DFT results

PBEsol gives a freestanding sheet of CrBr$_{2}$Cl a mean nearest-neighbour distance of 2.403 angstrom, a thickness d from the bottommost to the topmost atom of 2.939 angstrom, a length of lattice vector a of 6.120 angstrom, a lattice parameter b of 10.76 angstrom, an average distance d$_{avg}$ from Cl to the 2 nearest atoms of 2.333 angstrom and an average distance d$_{avg}$ from Br to the 2 nearest atoms of 2.474 angstrom.

PBEsol predicts that the (100) surface of Ca4PSbO (I4mm) (4.5 Å film) has a mean nearest-neighbour distance of 2.500 angstrom, a film thickness measured between the outermost atomic centers of 4.211 angstrom and a shortest interatomic distance of 2.211 angstrom.

PBEsol gives a (010)-oriented surface of GeSiN$_{2}$O (Cm) (4.5 Å slab) a mean nearest-neighbour distance of 1.684 angstrom, a film thickness measured between the outermost atomic centers of 4.221 angstrom and a shortest interatomic distance of 1.630 angstrom.

PBEsol predicts that a (0001)-oriented surface of CoNi$_{2}$ (P$\bar{3}$m1) (18.0 Å slab) has a mean nearest-neighbour distance of 2.430 angstrom, a film thickness measured between the outermost atomic centers of 15.95 angstrom and a shortest interatomic distance of 2.417 angstrom.

r²SCAN predicts that the (11-20) surface of Cd2SeTe (P3m1) (8.9 Å film) has a mean nearest-neighbour distance of 2.661 angstrom, a film thickness measured between the outermost atomic centers of 7.522 angstrom and a shortest interatomic distance of 2.585 angstrom.

PBE gives the (110) surface plane of Ag1 Cs2 F6 Ga1 (No. 225) (t_film = 6.4 Å) a mean nearest-neighbour distance of 2.184 angstrom, a film thickness measured between the outermost atomic centers of 5.430 angstrom and a shortest interatomic distance of 1.863 angstrom.

PBEsol predicts that a (11$\bar{2}$0)-oriented surface of Zn$_{5}$S$_{2}$Te$_{3}$ (R3m) (6.1 Å slab) has a mean nearest-neighbour distance of 2.400 angstrom, a film thickness measured between the outermost atomic centers of 4.728 angstrom and a shortest interatomic distance of 2.250 angstrom.

PBEsol gives a (001)-oriented surface of Mg$_{2}$Ag (I4/mmm) (15.1 Å slab) a mean nearest-neighbour distance of 2.819 angstrom, a film thickness measured between the outermost atomic centers of 13.53 angstrom and a shortest interatomic distance of 2.798 angstrom.

PBE predicts that the (100) surface of RuCuAl4 (I422) (12.0 Å film) has a mean nearest-neighbour distance of 2.512 angstrom, a film thickness measured between the outermost atomic centers of 10.28 angstrom and a shortest interatomic distance of 2.454 angstrom.

PBEsol predicts that the (11-20) surface of CoAl (P-6m2) (6.8 Å film) has a mean nearest-neighbour distance of 2.377 angstrom, a film thickness measured between the outermost atomic centers of 5.630 angstrom and a shortest interatomic distance of 2.363 angstrom.

PBE gives the (11-20) surface of VNbCN (P3m1) (4.4 Å film) a mean nearest-neighbour distance of 1.997 angstrom, a film thickness measured between the outermost atomic centers of 2.877 angstrom and a shortest interatomic distance of 1.902 angstrom.

PBE+D3(BJ) gives a sheet of TiSn2S6 (C2/m) (2 layers) a mean nearest-neighbour distance of 2.500 angstrom, a thickness d from the bottommost to the topmost atom of 8.805 angstrom and a mean interlayer d-spacing of 5.739 angstrom.